First-principles data

Within optB88-vdW, HfIrGe (10-10) (P6_3mc, #186) (11.0 Å film) (remark: doubtful: it includes the strain energy of another functional's geometry) is found to have a surface energy of 1.9 J/m2.

Within r2SCAN meta-GGA, a S substitutional on P (site 1 of 2) in LaYIr2P2O2 (P4mm, #99) (1 in 8) is found to have a lattice constant a of 3.966 Å, a lattice constant c of 8.456 Å, a mean distance from the doped site to its 4 nearest neighbours of 2.755 Å and a change in volume per atom of 0.976 %.

Within MACE-MPA-0 (machine-learned potential), Ga2Ti2O7 (010) (P2_1/c, #14) (4.9 Å film) is found to have a surface energy of 0.5 J/m2.

Within r2SCAN meta-GGA, Mg6STeSe4 (C2/m, #12) (remark: doubtful) is found to have a mean electron effective mass of 0.30 m_e.

Sr3CaAu6Ag2 (F222, #22) was studied in r2SCAN meta-GGA, where its mean distance from Ca to its 12 nearest neighbours equals 3.315 Å.

A neutral Al-on-P antisite in InAl2NP2 (I-4m2) (30-atom cell) was studied in DFT (PBEsol), where its theoretical widest gap near the Fermi level equals 0.205 eV and its theoretical gap between filled and empty levels equals 0.000 eV.

Within PBEsol+U, MnHfF6 (R-3, #148) is found to have a largest spin moment on one atom of 4.695 μB.

Within HSE06 hybrid DFT, a neutral Se monovacancy in W2SSeTe2 (P3m1, #156) (24-atom cell, from the pure elements) (remark: doubtful: it includes the strain energy of another functional's geometry) is found to have a formation energy of 3.8 eV.

Lu5ScHf2N8 (Immm, #71) was studied in DFT (PBEsol), where its formation energy equals -2.0 eV/atom.

A neutral Mo vacancy in HfZrMoRh (P4mm) (32-atom cell) was studied in r2SCAN meta-GGA, where its density of states within about 0.4 eV of the Fermi level equals 0.836 states/eV per atom.

The (110) surface of Zr2PdGa (P4/mmm) (6.4 Å film) was studied in r²SCAN+SOC, where its density of states within about 0.2 eV of the Fermi level equals 0.823 states/eV per atom.

TaVMn2Ir2Al2 (P-4m2, #115) was studied in DFT (PBEsol), where its density of states within about 0.4 eV of the Fermi level equals 0.332 states/eV per atom.

A Zn substitutional on In (site 1 of 4) in RhIn5 (Pmma, #51) (1 in 20) was studied in r²SCAN+SOC, where its density of states within about 0.4 eV of the Fermi level equals 0.349 states/eV per atom.

Within HSE06 hybrid DFT, a neutral As vacancy in SrAsH (R3m) (36-atom cell, from the pure elements) (remark: doubtful: it includes the strain energy of another functional's geometry) is found to have a formation energy of 2.5 eV.

Within PBEsol+DMFT, VMoS2Se2 (Cm, #8) is found to have a theoretical band gap of 0.0 eV.

Within DFT (PBEsol), a neutral Hg monovacancy in Cd2HgSeTe2 (C2, #5) (24-atom cell, from the pure elements) is found to have a formation energy of 1.7 eV.

The (010) surface of Ba2CN2Br2 (C2/m) (6.9 Å film) was studied in DFT (PBEsol), where its surface energy equals 0.3 J/m2.

SrPtO3 (11-20) (R-3, #148) (11.1 Å film) was studied in SCAN+rVV10, where its electron affinity equals 3.8 eV.

A vanadium substitutional on Ta in HfTaSnSe6 (P3m1, #156) (1 in 4) was studied in DFT-LDA (remark: doubtful: it includes the strain energy of another functional's geometry), where its substitution energy equals 0.1 eV.

Ag2ZnGeS4 (010) (Pmn2_1, #31) (13.9 Å film) was studied in DFT (PBEsol), where its electron affinity equals 4.3 eV.

CaSnTeO6 (P312) was studied in DFT (PBEsol) (remark: without LO-TO splitting), where its highest zone-center phonon frequency equals 661 cm-1.

Within SOGGA, a Pb substitutional on Ga in Ga2Si2O7 (P2_1/c, #14) (1 in 8) is found to have a net spin moment of the cell of 0.999 μB and a largest spin moment on one atom of 0.276 μB.

Cu2ZnI4 (101) (I-42m, #121) (21.3 Å film) was studied in r2SCAN meta-GGA, where its surface energy equals 0.1 J/m2.

The (0001) surface of beryllium oxide (BeO) (P6_3/m, #176) (4.1 Å film) was studied in DFT (PBEsol), where its surface energy equals 1.3 J/m2.